Formula & Symmetry & System & Method & Remark & Result \\
\hline
monoclinic MgV2S6 & C2/m, no. 12 & (001) biaxial strain, ε = +3% & HSE06 & - & computed smallest direct gap 1.505 eV \\
rhombohedral LuFeO3 & R-3c, no. 167 & - & PBEsol+DMFT & - & largest lasting moment of a d shell in the paramagnet 4.640 μB; largest instantaneous moment of a d shell 4.673 μB \\
TiRu2RhAl2 & Cmmm & - & HSE06 & - & lowest optical phonon at the zone centre (negative if imaginary) 142.5 cm⁻¹ \\
WC-type OsB & - & - & r2SCAN & - & resistivity at 300 K 7.7 μΩ cm \\
Rb2SnCl6 & P-3m1 & - & r²SCAN-L & - & mean electron mass 0.68 electron masses \\
hexagonal Mn5Fe & P-62m, no. 189 & - & r2SCAN & - & lowest optical phonon at the zone centre (negative if imaginary) -127.6 cm⁻¹ \\
rhombohedral CdBeZn2S4 & R3m, no. 160 & - & mTASK & - & hole mass (harmonic mean over directions) 0.647 m_e \\
rhombohedral Sr2BiSbO6 & R-3, no. 148 & - & LDA (VWN) & - & mean electron mass 0.48 electron masses \\
trigonal YInW2O8 & P-3m1, no. 164 & - & r2SCAN & - & volume 19.3 Å³ per atom \\
rhombohedral ordered LiMg0.5Zn0.5N & R3m, no. 160 & +1.5% shear deformation between [11-20] and [1-100] & r2SCAN & without LO-TO splitting & top optical phonon 567 cm⁻¹ \\
InAlAsBi & P2221 & - & r2SCAN & - & energy of formation -0.21 eV per atom \\
GaAl2N2P & I-4m2 & - & PET-OMat-S (machine-learned potential) & - & elastic constant C44 83.62 GPa; Poisson's ratio (Hill average) 0.282; Vickers hardness (empirical estimate) 10.15 GPa; longitudinal speed of sound in a polycrystal 7.793 km/s; transverse speed of sound in a polycrystal 4.297 km/s; elastic Debye temperature 593.1 K \\